Crystal, Case, Functional, Remark, Result
As_Ir in Ir(111) (site depth 2.2 Å), -, rev-vdW-DF2, this method missed its lab check on pure metals, "substitution energy of As for Ir (As referenced to gas-phase AsH₃ minus 3/2 H₂, Ir to solid Ir) 0.42 eV; E_seg (vs. equivalent site 4.4 Å deep, negative when this site is preferred) -0.32 eV"
one aluminum atom incorporated on the silicon sublattice of Ti₅Si₃ at 5.1 Å below the Si/Ti-terminated (0001) face, -, RPBE on rescaled rev-vdW-DF2 geometries, the same calculation in rev-vdW-DF2 missed its lab check on pure metals, formation energy of substitutional Al on the Si site (referenced to the elemental solids) 1.27 eV
Ge_Pd in Pd(100) (site depth 3.9 Å), -, BEEF-vdW on rescaled rev-vdW-DF2 geometries, the same calculation in rev-vdW-DF2 missed its lab check on pure metals, formation energy of substitutional Ge on the Pd site (referenced to the elemental solids) -1.64 eV
Sn in place of one Al atom 2.1 Å below the Al/Ni-terminated NiAl(110) surface, -, BEEF-vdW on rescaled rev-vdW-DF2 geometries, the same calculation in rev-vdW-DF2 missed its lab check on pure metals, "substitution energy E_sub (Sn from solid α-Sn, Al to solid Al) 1.61 eV; E_seg (vs. equivalent site 4.2 Å deep, negative when this site is preferred) -0.06 eV"
P_Al in the surface plane of γ-TiAl(110) (Al termination), indices of the four-atom cell, BEEF-vdW on rescaled rev-vdW-DF2 geometries, the same calculation in rev-vdW-DF2 missed its lab check on pure metals, "substitution energy of P for Al (P referenced to gas-phase PH₃ minus 3/2 H₂, Al to solid Al) -1.37 eV; E_seg (vs. equivalent site 5.5 Å deep, negative when this site is preferred) -0.86 eV"
single Ru-for-Ta substitution 1.3 Å under the terminating Al plane of Al₃Ta(110), -, RPBE on rescaled rev-vdW-DF2 geometries, the same calculation in rev-vdW-DF2 missed its lab check on pure metals, "formation energy of substitutional Ru on the Ta site (referenced to the elemental solids) 0.10 eV; E_seg (vs. equivalent site 4.0 Å deep, negative when this site is preferred) 0.14 eV"
one iodine atom incorporated on the aluminum sublattice of IrAl at 4.4 Å below the Al/Ir-terminated (110) face, -, rev-vdW-DF2, this method missed its lab check on pure metals, "substitution energy of I for Al (I referenced to gas-phase HI minus ½ H₂, Al to solid Al) 7.11 eV"
Sb substituting for one Si atom at a depth of 2.5 Å in Ni/Si-terminated NiSi(111), axes b < a < c, r²SCAN+rVV10 on rescaled rev-vdW-DF2 geometries, the same calculation in rev-vdW-DF2 missed its lab check on pure metals, "substitution energy of Sb for Si (Sb referenced to gas-phase SbH₃ minus 3/2 H₂, Si to solid Si) 0.06 eV; E_seg (vs. equivalent site 4.9 Å deep, negative when this site is preferred) -0.10 eV"
substitutional Hf on the Si site 3.5 Å below the Ni-terminated δ-Ni₂Si(100) surface, axes b < a < c, RPBE on rescaled rev-vdW-DF2 geometries, "the same calculation in rev-vdW-DF2 missed its lab check on pure metals; the clean slab may be magnetic; metastable, as a structure with a displaced host atom lies lower", formation energy of substitutional Hf on the Si site (referenced to the elemental solids) 1.02 eV
Zn in place of one Si atom 2.6 Å below the Si-terminated MnP-type RhSi(011) surface, axes b < a < c, rev-vdW-DF2, this method missed its lab check on pure metals, "formation energy of substitutional Zn on the Si site (referenced to the elemental solids) 1.52 eV; E_seg (vs. equivalent site 4.2 Å deep, negative when this site is preferred) 0.02 eV"
I in place of one Ti atom 4.6 Å below the Si/Ti-terminated C54-TiSi2(131) surface, axes a < b < c, rev-vdW-DF2, "this method missed its lab check on pure metals; metastable, as a structure with a displaced host atom lies lower", "substitution energy of I for Ti (I referenced to gas-phase HI minus ½ H₂, Ti to solid Ti) 6.04 eV"
Cu_Mo in Mo(111) (site depth 5.2 Å), -, RPBE on rescaled rev-vdW-DF2 geometries, "the same calculation in rev-vdW-DF2 missed its lab check on pure metals; run without spin, though it may be magnetic", formation energy of substitutional Cu on the Mo site (referenced to the elemental solids) 1.35 eV
stepped Rh(211) with one Rh atom at a depth of 4.5 Å replaced by Al, -, r²SCAN+rVV10 on rescaled rev-vdW-DF2 geometries, the same calculation in rev-vdW-DF2 missed its lab check on pure metals; the slab may have a lower magnetic state, formation energy of substitutional Al on the Rh site (referenced to the elemental solids) -1.74 eV
ferromagnetic Ni(111) with one Ni atom at a depth of 4.0 Å replaced by N, N relaxes off the site, RPBE on rescaled rev-vdW-DF2 geometries, the same calculation in rev-vdW-DF2 missed its lab check on pure metals, "N-for-Ni substitutional energy with μ(N) = E(NH₃, gas) − (3/2)E(H₂, gas) and μ(Ni) = E(FM bulk Ni) per atom 2.98 eV"
Co_Al in Al(111) (site depth 4.7 Å), -, r²SCAN+rVV10 on rescaled rev-vdW-DF2 geometries, the same calculation in rev-vdW-DF2 missed its lab check on pure metals; a lower magnetic state may have been missed, substitutional formation energy referenced to ferromagnetic solid Co and to solid Al -0.35 eV
one C-for-Al substitution 5.8 Å deep in RuAl(100) with Al termination, C relaxes off the site, RPBE on rescaled rev-vdW-DF2 geometries, the same calculation in rev-vdW-DF2 missed its lab check on pure metals, "substitutional defect formation energy (μ_C from gaseous CH₄ minus 2 H₂, μ_Al from bulk solid Al) 5.11 eV"
B in place of one Si atom 3.0 Å below the Co/Si-terminated CoSi(100) surface, -, rev-vdW-DF2, this method missed its lab check on pure metals; the clean slab may be magnetic, "substitution energy of B for Si (B referenced to gas-phase BH₃ minus 3/2 H₂, Si to solid Si) 0.40 eV"
single Zn-for-Ta substitution 1.2 Å under the terminating Si plane of TaSi₂(101̄2), -, RPBE on rescaled rev-vdW-DF2 geometries, the same calculation in rev-vdW-DF2 missed its lab check on pure metals, "formation energy of substitutional Zn on the Ta site (referenced to the elemental solids) 1.71 eV; E_seg (vs. equivalent site 4.2 Å deep, negative when this site is preferred) -1.90 eV"
C in place of one Si atom 1.9 Å below the Co/Si-terminated CoSi2(110) surface, -, r²SCAN+rVV10 on rescaled rev-vdW-DF2 geometries, the same calculation in rev-vdW-DF2 missed its lab check on pure metals, "substitutional defect formation energy (μ_C from gaseous CH₄ minus 2 H₂, μ_Si from bulk solid Si) 3.55 eV; E_seg (vs. equivalent site 3.8 Å deep, negative when this site is preferred) -0.55 eV"
B at an Ti site in a-Ti₄₂C₁₇N₄₁, mean over sites, RPBE on r²SCAN geometries, not checked against measurements; a learned potential made the glass, substitution energy with bulk B and bulk Ti as reference states 2.35 eV
single Pt-for-Mo substitution 4.1 Å under the terminating Si plane of Mo₃Si(110), -, rev-vdW-DF2, this method missed its lab check on pure metals, formation energy of substitutional Pt on the Mo site (referenced to the elemental solids) 1.08 eV
Rh at an Ru site in a-Ru₅₀Zr₅₀, mean over sites, PBEsol on r²SCAN geometries, not checked against measurements; a learned potential made the glass, substitution energy with bulk Rh and bulk Ru as reference states -0.76 eV
Br substituting for one Sc atom at a depth of 0.2 Å in Al/Sc-terminated Al₃Sc(111), Br relaxes off the site, RPBE on rescaled rev-vdW-DF2 geometries, the same calculation in rev-vdW-DF2 missed its lab check on pure metals, "substitution energy of Br for Sc (Br referenced to gas-phase HBr minus ½ H₂, Sc to solid Sc) 0.96 eV; E_seg (vs. equivalent site 4.9 Å deep, negative when this site is preferred) -3.93 eV"
Hf at an Ru site in a-Ru₅₀Ta₅₀, mean over sites, PBEsol on r²SCAN geometries, not checked against measurements; a learned potential made the glass; only 2 sites gave a value, substitution energy with bulk Hf and bulk Ru as reference states 0.55 eV